Q: What does r2SCAN+rVV10 give for C8H8ClN3S [P-1, #2]?
A: The elastic constant (C44) is 5.6 GPa, the elastic constant (C55) is 20.1 GPa, the elastic constant (C66) is 8.9 GPa, the elastic constant (C14) is 3.9 GPa, the elastic constant (C15) is -14.6 GPa and the elastic constant (C16) is -7.7 GPa.

Task: estimate the r2SCAN+U result for the silver manganese palladium oxide AgMnPdO4 [Imma, #74].
Answer: elastic constant (C44) 48.2 GPa, elastic constant (C55) 20.0 GPa and elastic constant (C66) 14.3 GPa